According to PBEsol, Zn4S2SeTe (space group P-4m2) has a computed largest energy gap near the Fermi level of 1.045 eV and a computed highest occupied to lowest unoccupied eigenvalue gap of 1.045 eV.